When a (11-20)-oriented rhombohedral HgZnS₂ surface (space group R3m) (slab thickness = 4.0 Å) is calculated with HSE06@PBE, the electron affinity (EA) is 3.69 eV. We ran PET-MAD-S 1.6 (machine-learned potential) on a (0 1 0)-oriented monoclinic Si₅C₃ surface (space group Cm) (slab thickness = 4.8 Å) and found that its surface energy is 1.36 J/m2. When a (0 0 1)-oriented orthorhombic Pd₂Ni₃ surface (space group Immm) (slab thickness = 13.3 Å) is calculated with PBEsol, the work function φ is 4.75 eV. We ran PBEsol on a (0 0 1)-oriented orthorhombic Sr₂CuO₃ surface (space group Immm) (slab thickness = 6.3 Å) (remark: doubtful) and found that its mean density of states in a window of roughly ±0.2 eV centred on E_F is 0.110 states/eV per atom. We ran r2SCAN on monoclinic In₂GaAl₃P₃As₃ (space group Cm) and found that its minimum nearest-neighbour distance is 2.359 Å. We ran PBEsol on the (10-10) surface of V2C (space group P-3m1) (5.0 Å film) and found that its surface energy is 3.63 J/m2. We ran revPBE on the (100) surface of HfO2 (space group P42/nmc) (9.0 Å film) and found that its electron affinity (EA) is 1.75 eV. As measured, HfO2 (phase not stated) has an electron affinity of 2.5 eV. When a (11-20)-oriented trigonal W₂CO surface (space group P3m1) (slab thickness = 4.4 Å) is calculated with r2SCAN, the work function φ is 3.46 eV.